{"formula": "Pd9MgZn2", "sg": "P-3m1", "xc": "hybrid DFT (HSE06)", "volume per atom [Å³/atom]": 14.9}
{"formula": "PtRh5", "sg": "No. 123", "xc": "DFT (r2SCAN)", "volume per atom [Å³/atom]": 14.0}